SevenNet-0 (machine-learned potential) predicts that SnSi5Ge6 in Pmm2, #25 (ε_[010] = +0.75%, uniaxial) has a V/N of 23.0 A^3/atom.
Stillinger-Weber (force field) gives zinc sulfide in P63mc, #186 (+1.12% [1-100]/[0001] shear strain) an energy relative to the unstrained structure of 0.159 meV/atom and a shear stress of 0.235 GPa.